First-principles data

When SiSn (P63mc) is calculated with HSE06@PBE, the calculated E_g^dir is 0.609 eV.

We ran PBEsol on cubic K2AgGaF6 (Fm-3m, No. 225) and found that its Hill shear modulus is 12.67 GPa, its E_VRH is 35.36 GPa, its elastic stiffness c11 is 91.99 GPa, its elastic stiffness c12 is 38.44 GPa, its elastic stiffness c44 is 7.27 GPa and its polycrystalline Poisson's ratio ν (Hill average) is 0.395.

We ran BLYP on orthorhombic Nb6BC3 (Amm2, No. 38) and found that its density of states within about 0.2 eV of the Fermi energy is 0.447 states/eV per atom.

When cubic calcium fluoride (Fm-3m, No. 225) (+2% biaxial strain in the (001) plane, other dimensions held) is calculated with PBEsol, the strain energy per atom is 5.535 meV/atom and the average of the two in-plane principal stresses (tension taken as positive) is 3.914 GPa.